DFT results

Formula	Symmetry	Method	Remark	Result
tetragonal Y₂Sc₂Sn₂N	I4/mmm	PET-OMat-S (machine-learned potential)	-	single-crystal elastic constant C44 34.36 GPa; ν (Hill average) 0.242; polycrystalline longitudinal sound velocity 5.059 km s⁻¹; shear sound speed (polycrystalline) 2.953 km s⁻¹; elastic Debye temperature θ_D 345.8 K
rhombohedral BiGaF₆	R3̄	PET-MAD-S 1.6 (machine-learned potential)	-	single-crystal elastic constant C44 35.80 GPa; ν (Hill average) 0.168; polycrystalline longitudinal sound velocity 2.875 km s⁻¹; shear sound speed (polycrystalline) 1.816 km s⁻¹; elastic Debye temperature θ_D 244.5 K
trigonal In₂AlSbAs₂	P3m1	PET-MAD-S 1.6 (machine-learned potential)	-	single-crystal elastic constant C44 24.42 GPa; ν (Hill average) 0.294; empirically estimated Vickers hardness 3.961 GPa; polycrystalline longitudinal sound velocity 4.186 km s⁻¹; shear sound speed (polycrystalline) 2.260 km s⁻¹; elastic Debye temperature θ_D 246.0 K
tetragonal RhNiSi₂	P4mm	SevenNet-l3i5 (machine-learned potential)	doubtful: it relaxed to a cell whose proportions differ from the given one's by over 8%	single-crystal elastic constant C44 79.51 GPa; ν (Hill average) 0.378